TiSi2 (space group Fddd), Ca on Si's site
functional: RPBE on r2SCAN geometries
remark: not checked against measurements
heat of solution of calcium (references: bulk Ca and bulk Si): 3.05 eV